Formula; Space group; System; Functional; Remark; Formation energy [eV]
BaCu2GeS4; P3121; neutral S vacancy (site 2 of 2), 24-atom cell, from the pure elements; DFT-LDA; doubtful: it includes the strain energy of another functional's geometry; 2.35
ordered Hf0.6Zr0.2Ti0.2N; R3m, rhombohedral; neutral vacancy on the nitrogen sublattice (site 2 of 5), 40-atom cell, from the pure elements; PET-OMat-S (machine-learned potential); -; 3.54
Mg2Au4AgAl; R-3m, rhombohedral; neutral vacancy on the magnesium sublattice, 32-atom cell, from the pure elements; r²SCAN+SOC; doubtful: it includes the strain energy of another functional's geometry; 1.46
Pt5Ni3Si8; Pm, monoclinic; neutral vacancy on the platinum sublattice (site 1 of 5), 32-atom cell, from the pure elements; optB88-vdW; doubtful: it includes the strain energy of another functional's geometry; 1.34
Ni5Ga2Sb; I4/mmm, tetragonal; neutral antimony-on-gallium antisite defect, 32-atom cell, from the pure elements; r2SCAN meta-GGA; -; 1.79
Ni2AuAgSn4; C2/m, monoclinic; neutral vacancy on the tin sublattice (next to 1 Ag, 2 Au and 3 Ni), 32-atom cell, from the pure elements; HSE06 hybrid DFT; doubtful: it includes the strain energy of another functional's geometry; 2.18
Ag3GaBi3S8; R-3m, rhombohedral; neutral oxygen interstitial, 30-atom cell, from the pure elements; SCAN+rVV10; doubtful: it includes the strain energy of another functional's geometry; -0.90
ordered In0.125Ga0.875As0.375Sb0.625; Pm, monoclinic; neutral vacancy on the antimony sublattice (site 2 of 5), 32-atom cell, from the pure elements; r2SCAN meta-GGA; -; 2.31
Ta2WVS8; Imm2, orthorhombic; neutral vacancy on the sulfur sublattice (site 2 of 4), 24-atom cell, from the pure elements; rVV10; -; 3.07
Ti2AgAl3; R-3m; neutral Ag vacancy, 24-atom cell, from the pure elements; SevenNet-0 (machine-learned potential); -; 0.70
Sr4RuFeO8; Cmmm, orthorhombic; neutral vacancy on the oxygen sublattice (next to 1 Fe), 28-atom cell, from the pure elements; DFT (PBEsol); doubtful; 3.18
Hf4CuZn3; P4/mmm; neutral Hf vacancy (14-fold site), 32-atom cell, from the pure elements; r2SCAN meta-GGA; -; 1.99
Y4Sb3Bi; Pm-3m, cubic; neutral vacancy on the yttrium sublattice (next to 6 Sb), 32-atom cell, from the pure elements; r²SCAN+rVV10; -; 5.46
Rb2MgCl2Br2; I4/mmm; neutral Br vacancy, 35-atom cell, from the pure elements; r2SCAN meta-GGA; -; 4.46
Pt2Ag3; P2/m; neutral C interstitial, 40-atom cell, Ag-rich; DFT (PBEsol); -; 1.40
BiSb5Se6Te3; P1, triclinic; neutral vacancy on the tellurium sublattice (next to 1 Bi and 5 Sb), 30-atom cell, from the pure elements; r²SCAN+D3(BJ); -; 1.38